DFT results

With HSE06+D3, we obtain for C6H3Cl3 [C2/c, no. 15] a mean distance from the Cl site to its first shell of neighbours of 1.707 Å. Calculations on AlGa3S4Cl4 [Cm] with HSE06+D3 yield a mean distance from the Cl site to its first shell of neighbours of 2.115 Å. Calculations on C5H5Cl3GaN [P21/c, no. 14] with rVV10 yield a mean distance from the Cl site to its first shell of neighbours of 2.197 Å. Calculations on C10Cl4N4S4 [P21/c, no. 14] with r2SCAN+D3(BJ) yield a mean distance from the Cl site to its first shell of neighbours of 1.698 Å. With r2SCAN+D3(BJ), we obtain for C18Cl12 [C2/c, no. 15] a mean distance from the Cl site to its first shell of neighbours of 1.714 Å. With r2SCAN+D3(BJ), we obtain for KSbCl4 [C2/m] a mean distance from the Cl site to its first shell of neighbours of 2.679 Å.